Calculated properties

AsH3 adsorbed on fluorinated bixbyite Y2O3(111) with 3.1 bridging F per nm², undissociated, 0.52 molecules/nm² by RPBE-D3//r2SCAN+rVV10 (remark: not checked against measurements) => E_ads (negative for stable adsorption) -0.50 eV
the reaction SiHCl3* → SiHCl2* + Cl* on Si-terminated PtSi(011) (axes b < a < c) precovered with 15.8 Si per nm², 1.58 nm² cell by RPBE//rev-vdW-DF2 (remark: the search may have missed a lower arrangement of the layer; the saddle is mainly another motion than the bond's breaking; the reactant is unbound in this method, so this means little) => activation energy from the adsorbed reactant 0.78 eV
wurtzite AlN, Hf_Al-Sc_Al pair, ground-state configuration in each charge state by DFT-HSE06 (remark: its two charges lie on unlike sites or axes; not checked against measurements) => (+1/0) charge transition level above the VBM at -1.5% hydrostatic volume change 4.454 eV, (+1/0) charge transition level above the VBM at +1.5% hydrostatic volume change 4.378 eV, defect level E(+1/0) − Ev, (001) biaxial strain of -2% 4.507 eV, defect level E(+1/0) − Ev, (001) biaxial strain of +2% 4.289 eV, CTL (+1/0) from the valence band edge at -1% strain, [100] uniaxial loading, most favourable orientation 4.424 eV, CTL (+1/0) from the valence band edge at +1% strain, [100] uniaxial loading, most favourable orientation 4.387 eV
hydroxyl-terminated monoclinic-phase ZrO2(001) carrying 7.5 bridging OH groups per nm², after 3.7 OH groups per nm² were each replaced by one Br, reaction OH(surface) + 1/2 Br2(g) → Br(surface) + 1/2 O2(g) + 1/2 H2(g), A = 1.07 nm² per surface cell by rev-vdW-DF2//r2SCAN+rVV10 (remark: not checked against measurements) => mean energy of reaction for building up this coverage from zero 1.98 eV
amorphous In-Ga-Zn oxide (In:Ga:Zn = 3:2:1), In atom (bonded to 6 O at 2.09 to 2.30 Å), defect-free, quenched sample 4 by DFT-r2SCAN (remark: such values missed their lab check, which had only other elements; a learned potential made the glass) => ¹¹⁵In quadrupole coupling C_Q (eQV_zz/h) -166 MHz, EFG tensor asymmetry 0.59
gas-phase dissociative ionization e⁻ + PdCpH → PdH + Cp⁺ + 2 e⁻ by CCSD(T)//ωB97X-D3(BJ) (remark: not checked against measurements) => thermochemical onset at 0 K 10.62 eV
amorphous InGaZnO_x (In/Ga/Zn molar ratio 1/4/1), 48 Ga atoms, pristine, quenched model 6 by HSE06 on r2SCAN geometries (remark: such values missed their lab check; a learned potential made the glass) => mean absolute ⁷¹Ga quadrupolar coupling constant C_Q over all sites 16.7 MHz, average magnitude of C_Q(⁷¹Ga) for the 36 Ga atoms bonded to 4 O 17.0 MHz, average magnitude of C_Q(⁷¹Ga) for the 11 Ga atoms bonded to 5 O 15.6 MHz
InF3(01-12) surface, reaction In* + 3 F* + 3 Hdmae(g) → In vacancy + In(dmae)3(g) + 3 HF(g) (dmae = 2-dimethylaminoethoxide) at a top In atom (originally bonded to 6 F), A = 1.17 nm² per surface cell by ωB97M-V//r2SCAN+rVV10 (remark: r2SCAN+rVV10 missed its lab check on which materials etch) => total reaction energy per atom removed 3.95 eV
OH-terminated anatase TiO2(001) (4.7 terminal OH nm⁻²), O atom (bonded to C, and to Ti of the surface) of intact adsorbed EtCOOH, surface concentration Γ = 0.78 nm⁻² by r2SCAN ΔSCF on r2SCAN+rVV10 geometries (remark: not checked against measurements; the real surface's full reconstruction is left out) => O 1s CLS relative to O bonded to C in gas-phase propanoic acid -0.30 eV, initial-state part of the O 1s shift (relative to O bonded to C in gaseous EtCOOH) 1.55 eV, final-state (screening) part of the O 1s shift (relative to O bonded to C in gaseous EtCOOH) -1.85 eV
HfO2 in Pca21, Y on Hf's site next to Zr on Hf's site, charge +1, spin 1, about C1 symmetry, nucleus: Hf with 7 O at 2.05 to 2.21 Å, 4.2 Å from the atom with the most spin by DFT-HSE06 (remark: the electron may be partly the host's own) => net spin within the atom's Voronoi cell -0.019 electrons, l = 0 projected spin population in the atom's PAW sphere -0.001 electrons, atomic p spin population ρp (PAW sphere) -0.001 electrons, atomic d spin population ρd (PAW sphere) -0.019 electrons
surface reaction HCOOH* → COOH* + H* over Ir(111) in the presence of 3.1 adsorbed acac groups per nm², 1.61 nm² cell, acac: acetylacetonate by r2SCAN+rVV10//rev-vdW-DF2 (remark: the same calculation in rev-vdW-DF2 missed its lab check on clean surfaces' barriers; the layer has a lower arrangement that the search missed; counts from the reactant's rearranged layer; the top may be too high, as its layer is in a higher form than the reactant's; the search may have missed a lower arrangement of the layer; any barrier to entering the layer is left out) => transition-state energy relative to the gas-phase reactant -0.31 eV
gaseous C6H5I, name: iodobenzene by binary-encounter-Bethe (BEB) theory on G0W0 levels//ωB97X-D3(BJ) (remark: not checked against measurements) => σ_ion (total, electron impact, 70 eV) 19.1 Å², σ_ion (total, electron impact, 100 eV) 18.1 Å², σ_ion (total, electron impact, 200 eV) 13.9 Å², σ_ion (total, electron impact, 500 eV) 7.97 Å², σ_ion (total, electron impact, 1000 eV) 4.79 Å²
bare α-quartz SiO2(0001), closed by siloxane bridges, Cl atom (in Cl3Hf; bonded to Hf; Cl-Hf 2.37 Å) of the adsorbed product of the step HfCl4 → HfCl3* + Cl*, coverage 0.70 per nm² by PBEsol ΔSCF on r2SCAN+rVV10 geometries (remark: its lab check passed, but had no case like this; the product may have lower forms) => binding energy Eb of the chlorine 2p3/2 level with respect to the vacuum level of the surface without adsorbates (calibrated to one measured line) 204.17 eV
amorphous InZnO_x (In/Zn = 1/5), Zn atom (neighbours O at 1.93, 1.96 and 2.01 Å; H at 1.75 Å; nearest metal Zn at 2.85 Å; 1.75 Å from the defect) at an O vacancy holding one H (charge +1; as H on metal; the missing O was bonded to 2 In and 2 Zn; nearest metals Zn at 2.0 Å, Zn at 2.0 Å, In at 2.2 Å, In at 2.9 Å and Zn at 3.2 Å) by HSE06 ΔSCF on r2SCAN geometries (remark: not checked against measurements; a learned potential made the glass; without the cell's charged background, about 0.2 eV higher per unit of positive charge) => Zn 2p chemical shift in binding energy, referenced to the average of all Zn sites in the defect-free film 0.25 eV
GaF3(01-12) surface at its five-coordinated site, ligand transfer F* + NbCl5 → Cl* + NbFCl4, which hands Cl to a top Ga atom (originally bonded to 5 F), A = 2.01 nm² per surface cell by rev-vdW-DF2//r2SCAN+rVV10 (remark: not checked against measurements; the ligand ends on another atom) => ΔE from the most strongly bound state found to the isolated products 1.49 eV
a Si dangling bond (backed by two O and one Si) with added S near the interface of SiO2 on Si(110), 1.4 Å into the amorphous SiO2 from interface 1 by HISS (remark: one site in one model; a lower structure may be missing; the passivant also bonds to other atoms; the same calculation in HSE06 missed its lab check) => +1/-1 trap level above the silicon valence band edge 0.35 eV
Ge(111), with one H on each top Ge atom, ordered monolayer of the alkene C12H7F17 (Ge-H* + R-CH=CH2 → Ge-CH2CH2R*, R = 1H,1H,2H,2H-perfluorodecyl), 2.41 molecules per nm², 1 per cell by rev-vdW-DF2 (remark: this kind of calculation missed its lab check) => film thickness from the topmost atom of the uncoated substrate to the topmost atom of the monolayer, ignoring hydrogen 11.9 angstrom
NH3-assisted hydrolysis of the Si–N bond in the silicon nitride cluster model Si(NHSiH3)2(NH2)-NHSiH3 in aqueous solution, explicit solvation by 3 further H2O, 1 mol dm⁻³ etchant, by an associative mechanism by ωB97M-V/C-PCM//B3LYP-D4 (remark: this method missed its lab check) => relative Gibbs energy of intermediate 3 (adduct, 25 °C, separated reactants = 0) 68.7 kJ mol⁻¹, Gibbs free energy change from the separated reactants to the fourth intermediate (an adduct) at 25 °C 59.4 kJ mol⁻¹, G_rel of the 5th TS (Si-N bond scission, T = 25 °C, referenced to separated reactants) 60.3 kJ mol⁻¹, Gibbs energy ΔG of the post-reactive complex relative to the reactants at infinite separation (25 °C) -9.4 kJ mol⁻¹
Re in P63/mmc, No. 194, C_i, most favorable C site, 6-fold coordinated by Re, μ_C = μ(diamond) by r2SCAN+rVV10 on rescaled r2SCAN geometries (remark: the same calculation in r2SCAN missed its lab check on heats of solution) => solution energy without ZPE correction 0.15 eV
acid dissociation [Ta(C2H3O2)(OH)5]⁻ ⇌ [TaO(C2H3O2)(OH)4]²⁻ + H⁺ in aqueous solution, ligand, in any protonation state: acetate by r2SCAN-D4/SMD//B3LYP-D4 with 12 explicit outer waters (remark: the same calculation in ωB97M-V/SMD missed its lab check; the method's mean absolute error on like measurements is 2.6 log units) => pK_a at 25 °C 7.5
gas-phase dissociative ionization e⁻ + P(NEtMe)2(OH) → P(NEtMe)2⁺ + OH + 2 e⁻ by ωB97M-V//ωB97X-D3(BJ) (remark: not checked against measurements) => thermochemical onset at 0 K 9.47 eV
zinc blende GaN with Sr on 16.7% of the cation sites and Si on 16.7% of the cation sites, stress-free, one quasi-random Ga32Sr8Si8N48 cell by r2SCAN+rVV10 => average volume per cation 24.35 Å^3
CuAl2 in I4/mcm, No. 140, random substitution of copper by iridium, concentration 9% on the copper sublattice, 2.9 per 100 sites overall by DFT-PBEsol => density of states at the Fermi level 0.34 states/(eV atom)
Ga2O3 in the amorphous state, reaction Ga-O + H2 → Ga-H + H-O of one molecule with one Ga-O bond, representative scissile bond of 1.87 Å, attacked Ga center 4-fold coordinated by O, departing O 3-fold by Ga, angled 111° and 121° from that bond by PBE0-D3(BJ) on r2SCAN+rVV10 geometries (remark: barely checked against measurements; a learned potential made the glass; other bonds change too; probably about 0.2 eV too low, to judge by coupled cluster on molecules; the search is unsure in glasses with a metal; reducing the cations instead may be far more favourable) => barrier height ΔE‡ relative to the infinitely separated molecule and glass 2.27 eV, transition-state energy above the molecule's lowest state beside the bond 1.30 eV